DFT results

Crystal  Space group  System  Functional  Remark  Effective mass of electrons [mₑ]
Be3CdS3Se  R3m  -  DFT-PBEsol  -  0.39
BaSr2Ti3O9 (barium strontium titanium oxide)  P-3m1, trigonal  (0001) in-plane biaxial strain of +2.25%  DFT (r2SCAN)  doubtful: the result may have an error that comes from the set-up or the analysis  0.63
KYSn2O6 (potassium yttrium tin oxide)  P4/mmm, tetragonal  -  WC  -  0.21
HfTi2ZrO8 (hafnium titanium zirconium oxide)  Pmm2, orthorhombic  -  DFT-PBEsol  -  0.72
Ga5AlP6 (gallium aluminum phosphide)  C222, orthorhombic  -  PBEsol+D3(BJ)  doubtful  0.31
GeSi2N4  R3m, rhombohedral  -1.2% strain applied along the [1-100] axis  DFT-PBE  -  0.37
Zn3SeTe2  I-4m2, tetragonal  -  DFT-PBE  -  0.09
Ba2Hf2O5S  I4/mmm, tetragonal  uniaxially strained by -2.25% along [110], zero transverse strain  DFT-PBE  -  0.42
GaAlSb2 (gallium aluminum antimonide)  Cm, monoclinic  +1.2% strain applied along the [100] axis  DFT-PBEsol  doubtful  0.04
Li2VNbO6  P4/m  -  DFT-PBE  doubtful  0.47
CdZnS2 (cadmium zinc sulfide)  R3m, rhombohedral  strained +3.38% in shear between [11-20] and [1-100]  DFT-PBE  doubtful: the differences between the cells may be largely numerical noise or rounding  0.14
YSc3InN5  R3m  -  DFT (r2SCAN)  -  0.40